Computed values

tetragonal LaGdCu2O2Te2 in P4mm by r²SCAN => electron effective mass m_n* (density of states) 4.7 mₑ, N_c at 300 K 2.5e+20 cm⁻³, spacing of the two lowest conduction bands in the spin channel of the CBM 0.00 eV, hole effective mass 0.57 mₑ, m_h* (DOS) 1.9 mₑ, 300 K effective density of valence-band states N_V 6.6e+19 cm⁻³
monoclinic Rb2K3RuO6 in C2/m by r²SCAN => electron effective mass m_n* (density of states) 8.3 mₑ, N_c at 300 K 6e+20 cm⁻³, spacing of the two lowest conduction bands in the spin channel of the CBM 0.01 eV, hole effective mass 11 mₑ, m_h* (DOS) 13 mₑ, 300 K effective density of valence-band states N_V 1.1e+21 cm⁻³
orthorhombic KMgMoF6 in Imma by r2SCAN+U => electron effective mass m_n* (density of states) 0.64 mₑ, N_c at 300 K 1.3e+19 cm⁻³, spacing of the two lowest conduction bands in the spin channel of the CBM 0.39 eV, energy separation to the opposite-spin conduction band minimum 0.07 eV, hole effective mass 4.0 mₑ, m_h* (DOS) 4.7 mₑ
monoclinic CsK(OH)I in P21/m by r2SCAN+rVV10 => electron effective mass m_n* (density of states) 0.38 mₑ, N_c at 300 K 5.8e+18 cm⁻³, spacing of the two lowest CBs 0.81 eV, hole effective mass 1.5 mₑ, m_h* (DOS) 3.5 mₑ, 300 K effective density of valence-band states N_V 1.7e+20 cm⁻³
monoclinic C12H7Cl2NO6 in Pc by r2SCAN+rVV10 => electron effective mass m_n* (density of states) 28 mₑ, N_c at 300 K 3.7e+21 cm⁻³, spacing of the two lowest CBs 0.00 eV, hole effective mass 2.7 mₑ, m_h* (DOS) 4.0 mₑ, 300 K effective density of valence-band states N_V 2e+20 cm⁻³
orthorhombic Na5InO4 in Pmmn by r²SCAN => electron effective mass m_n* (density of states) 0.38 mₑ, N_c at 300 K 5.8e+18 cm⁻³, spacing of the two lowest CBs 2.54 eV, hole effective mass 8.4 mₑ, m_h* (DOS) 16 mₑ, 300 K effective density of valence-band states N_V 1.5e+21 cm⁻³
monoclinic AsSF in P21/m by r2SCAN+rVV10 => electron effective mass m_n* (density of states) 1.5 mₑ, N_c at 300 K 4.8e+19 cm⁻³, spacing of the two lowest CBs 0.00 eV, hole effective mass 1.4 mₑ, m_h* (DOS) 3.3 mₑ, 300 K effective density of valence-band states N_V 1.5e+20 cm⁻³
BaBAsO5 in P3121 by r²SCAN => electron effective mass m_n* (density of states) 0.54 mₑ, N_c at 300 K 1e+19 cm⁻³, spacing of the two lowest CBs 1.34 eV, hole effective mass 2.0 mₑ, m_h* (DOS) 4.6 mₑ, 300 K effective density of valence-band states N_V 2.5e+20 cm⁻³
monoclinic ordered VRuSb0.5As0.5 in Pm by r²SCAN => electron effective mass m_n* (density of states) 0.75 mₑ, N_c at 300 K 1.6e+19 cm⁻³, spacing of the two lowest CBs 0.03 eV, hole effective mass 0.88 mₑ, m_h* (DOS) 1.2 mₑ, 300 K effective density of valence-band states N_V 3.2e+19 cm⁻³
RbHgAuSe2 in P2/c by r2SCAN+rVV10 => electron effective mass m_n* (density of states) 0.43 mₑ, N_c at 300 K 7.1e+18 cm⁻³, spacing of the two lowest CBs 0.18 eV, hole effective mass 0.68 mₑ, m_h* (DOS) 0.72 mₑ, 300 K effective density of valence-band states N_V 1.5e+19 cm⁻³
tetragonal BaHo2PdO5 in P4/mbm by r²SCAN => electron effective mass m_n* (density of states) 8.6 mₑ, N_c at 300 K 6.4e+20 cm⁻³, spacing of the two lowest CBs 0.00 eV, hole effective mass 2.9 mₑ, m_h* (DOS) 4.6 mₑ, 300 K effective density of valence-band states N_V 2.5e+20 cm⁻³
monoclinic InPSe2S2 in C2 by r2SCAN+rVV10 => electron effective mass m_n* (density of states) 0.90 mₑ, N_c at 300 K 2.1e+19 cm⁻³, spacing of the two lowest CBs 0.65 eV, hole effective mass 0.80 mₑ, m_h* (DOS) 0.75 mₑ, 300 K effective density of valence-band states N_V 1.6e+19 cm⁻³
trigonal PtIrI6Br in P312 by r2SCAN+rVV10 => electron effective mass m_n* (density of states) 4.3 mₑ, N_c at 300 K 2.2e+20 cm⁻³, spacing of the two lowest CBs 0.00 eV, hole effective mass 0.48 mₑ, m_h* (DOS) 0.48 mₑ, 300 K effective density of valence-band states N_V 8.2e+18 cm⁻³
CsCrCl3 in C2/c by r2SCAN+U+rVV10 => electron effective mass m_n* (density of states) 10 mₑ, N_c at 300 K 7.9e+20 cm⁻³, spacing of the two lowest conduction bands in the spin channel of the CBM 0.00 eV, hole effective mass 28 mₑ, m_h* (DOS) 19 mₑ, 300 K effective density of valence-band states N_V 2e+21 cm⁻³
trigonal RbYSnCl6 in P312 by r2SCAN+rVV10 => electron effective mass m_n* (density of states) 3.6 mₑ, N_c at 300 K 1.7e+20 cm⁻³, spacing of the two lowest CBs 0.06 eV, hole effective mass 7.4 mₑ, m_h* (DOS) 7.8 mₑ, 300 K effective density of valence-band states N_V 5.5e+20 cm⁻³
NaSrTaS4 in P21/m by r2SCAN+rVV10 => electron effective mass m_n* (density of states) 1.4 mₑ, N_c at 300 K 4.3e+19 cm⁻³, spacing of the two lowest CBs 0.26 eV, hole effective mass 1.6 mₑ, m_h* (DOS) 3.0 mₑ, 300 K effective density of valence-band states N_V 1.3e+20 cm⁻³